[GGA-PBEsol] amorphous SiO2 with 4.1 OH/nm², band of the rock of CH3 bonded to O (mixed with the O-C stretch of CH3 bonded to O; 5 modes per cell) at the reacting site after the step O-H* + O-Hf(OMe)3* → (O)2Hf(OMe)2* + MeOH (earlier: Hf(OMe)4 monomer binds at O-H and loses OMe as MeOH), 1.5 nm² per periodic cell (remark: not checked against measurements; one small patch, and a learned potential made the glass; the product may have lower forms): IR intensity per cell with the field normal to the surface = 150 km/mol
[GGA-PBEsol] β-Si3N4(0001) with 6.0 OH and 6.0 NH per nm², band of the antisymmetric deformation of CH3 bonded to N (mixed with the umbrella of CH3 bonded to N; 12 modes per cell) at the reacting site after the step O-H* + Hf(NMe2)4 → O-Hf(NMe2)3* + HNMe2, 1.5 nm² cell (remark: not checked against measurements; the product may have lower forms): IR intensity per cell with the field normal to the surface = 39 km/mol
[r²SCAN+rVV10] bare (0001)-oriented Ru, band of the antisymmetric deformation of CH3 bonded to N (the lower in wavenumber of 2 such; 2 modes per cell) at the reacting site before the step NMe2* → NMe* + CH3* (earlier: NMe2 is adsorbed alone), 1.0 nm² per periodic cell (remark: not checked against measurements): IR intensity per cell with the field normal to the surface = 0.0 km/mol
[rev-vdW-DF2] amorphous InGaZnO4 with 6.9 OH per nm², band of the Al-O stretch of O bonded to Al, Ga and In (mixed with the In-O stretch of O bonded to Al, Ga and In; the lower in wavenumber of 2 such; one mode per cell) at the reacting site after the step O-H* + O-AlMe2* → (O)2AlMe* + CH4 (earlier: AlMe3 monomer binds at O-H and loses Me as CH4), 1.2 nm² cell (remark: not checked against measurements; one small patch, and a learned potential made the glass; the product may have lower forms): IR intensity per cell with the field normal to the surface = 0.1 km/mol
[GGA-PBEsol] hydroxylated alpha-Al2O3 (0001) carrying 15.3 × 10¹⁴ bridging OH/cm², band of the Si-O stretch of O bonded to two Al and Si (one mode per cell) at the reacting site after the step O-H* + Si(nPr)Cl3 → O-Si(nPr)Cl2* + HCl, 1.4 nm² per periodic cell (remark: not checked against measurements; the product may have lower forms): IR intensity per cell with the field normal to the surface = 120 km/mol
[r²SCAN+rVV10] Si(110) slab with H atoms on the remaining surface sites, band of the umbrella of CH3 bonded to Ge (one mode per cell) at the reacting site before the step CH3* + H* → CH4(g) (at two bonded surface atoms (Ge-CH3 and Ge-H)), 1.3 nm² per periodic cell (remark: not checked against measurements): IR intensity per cell with the field normal to the surface = 1.4 km/mol
[GGA-PBEsol] bare (111)-oriented Ir, band of the antisymmetric deformation of CH3 bonded to C (4 modes per cell) at the reacting site before the step ZnEt* → Zn* + Et* (earlier: ZnEt2 dissociates at its bond to Et), 1.0 nm² per periodic cell (remark: not checked against measurements): IR intensity per cell with the field normal to the surface = 1.5 km/mol
[r²SCAN+rVV10] bare (110)-oriented Mo, band of the in-plane vibration of H bonded to three Mo (the lower in wavenumber of 2 such; one mode per cell) at the reacting site before the step C5H5* + H* → CpH (earlier: CpH dissociates at a bond to H), 1.1 nm² per periodic cell (remark: not checked against measurements): IR intensity per cell with the field normal to the surface = 0.1 km/mol
[GGA-PBEsol] (NH2 + H)/AlN(10-10) at full coverage (one NH2 atop each surface Al, one H atop each surface N), band of the antisymmetric Hf-N stretch of NH2 bonded to Hf (mixed with the torsion of NH2 bonded to Al; wag of NH2 bonded to Al; one mode per cell) at the reacting site after the step N-H* + N-Hf(NH2)3* → (N)2Hf(NH2)2* + NH3 (earlier: HfCl4 binds at N-H and loses Cl as HCl, then NH3 replaces the grafted group's Cl with NH2, releasing HCl (three times)), 0.9 nm² per periodic cell (remark: not checked against measurements; the product may have lower forms; rough, from few k-points): total in-plane IR intensity per cell (both components added) = 25 km/mol
[r²SCAN+rVV10] Ge(100)-(2×1), with one SH and one H on each dimer, and every SH on the same side of the row, band of the S-H stretch of weakly hydrogen-bonded SH bonded to Ge (one mode per cell) at the reacting site after the step S-H* + SiMe3(NMe2) → S-SiMe3* + HNMe2, 1.3 nm² cell (remark: not checked against measurements; the product may have lower forms): IR intensity per cell with the field normal to the surface = 1.3 km/mol
[GGA-PBEsol] amorphous HfO2 with 6.7 OH per nm², band of the Hf-O stretch of O bonded to Hf and Mo (the lower in wavenumber of 2 such; one mode per cell) at the reacting site after the step O-H* + MoO2Cl2 → O-MoO2Cl* + HCl, 1.2 nm² cell (remark: not checked against measurements; one small patch, and a learned potential made the glass; the product may have lower forms; rough, from few k-points): total in-plane IR intensity per cell (both components added) = 6.1 km/mol
[GGA-PBEsol] bare (111)-oriented Al, band of the symmetric N-C stretch of CH3 bonded to N (mixed with the rock of CH3 bonded to N; one mode per cell) at the reacting site after the step SiMe3(NMe2) → SiMe3* + NMe2*, 1.1 nm² per periodic cell (remark: not checked against measurements; the product may have lower forms): IR intensity per cell with the field normal to the surface = 17 km/mol